DFT results

Calculations on Pb5Se4Te in R-3m with GFN1-xTB (tight binding) yield a bulk elastic modulus of 97 GPa.
With PBEsol, we obtain for ZnAgYCa in F4̄3m a bulk elastic modulus of 56 GPa.
Calculations on AgYScAl in F-43m with HSE06 yield a bulk elastic modulus of 74 GPa.
With PBEsol, we obtain for MgZr4Zn in P4/mmm a bulk elastic modulus of 63 GPa.
With EAM (force field), we obtain for AgCuCo₄Ti₆ in I4/mmm (remark: doubtful: it relaxed to a cell whose proportions differ from the given one's by over 8%) a bulk elastic modulus of 120 GPa.
With PET-MAD-S 1.6 (machine-learned potential), we obtain for ZrV2Mo3 in Cmmm a bulk elastic modulus of 153 GPa.
Calculations on Hf2InN in P63/mmc with PET-OMat-S (machine-learned potential) yield a bulk elastic modulus of 140 GPa.
With PET-MAD-S 1.6 (machine-learned potential), we obtain for TlHg₂LiSe₃S in Cm a bulk elastic modulus of 38 GPa.
Calculations on KICl₂ in R3̄m with LDA yield a bulk elastic modulus of 18 GPa.
Calculations on Fr2Cu2TiTe4 in C222 with PBEsol yield a bulk elastic modulus of 27 GPa.
With rVV10, we obtain for Al₂InSe₃ in C2/m a bulk elastic modulus of 26 GPa.
Calculations on Fe3SnAl2 in P4/mmm with PBEsol yield a bulk elastic modulus of 185 GPa.
Calculations on NiAgMo₆ in Pm3̄ with MACE-MPA-0 (machine-learned potential) yield a bulk elastic modulus of 281 GPa.
Calculations on Ru₂MoW in Pmmm with PBEsol yield a bulk elastic modulus of 318 GPa.
With PET-OMat-S (machine-learned potential), we obtain for RhNbTa₂ in P4/mmm a bulk elastic modulus of 206 GPa.
With PET-OMAD-S (machine-learned potential), we obtain for Al₆RhBa in P4/mmm a bulk elastic modulus of 70 GPa.